Calculated properties

| Compound | Space group | System | lab value | Functional | Calculated lowest direct band-gap energy E<sub>dir</sub> [eV] |
|---|---|---|---|---|---|
| Cs2Cu2TiSe4 | P42/mcm | at 2 GPa | - | r2SCANh | 2.407 |
| ordered Sc<sub>0.5</sub>Ga<sub>0.5</sub>N | R-3m, #166 | using the ScInN<sub>2</sub> cell parameters | - | r2SCANh | 2.646 |
| HfSSe | - | isolated sheet, strained -1% along both in-plane axes | - | DFT (PBEsol) | 0.481 |
| InGa7Se8 | P3m1 | +1.2% shear strain between [1-100] and [0001] | - | HSE06@PBE | 1.518 |
| Cd4SSeTe2 | P3m1, no. 156 | +2% uniaxial strain along [0001] | - | hybrid DFT (HSE06) | 0.605 |
| YScGaN<sub>3</sub> | P3m1, #156 | - | - | hybrid DFT (HSE06) | 2.956 |
| GeBi<sub>2</sub>Te<sub>4</sub> | R3m, #160 | (0001) plane strained biaxially by +3% | unstrained GeBi2Te4 (R-3m): band gap 0.2 eV (0 K) | r2SCAN+rVV10 | 0.275 |
| In<sub>4</sub>Ga<sub>2</sub>P<sub>3</sub>As<sub>3</sub> | Cm, #8 | - | - | HSEsol | 0.929 |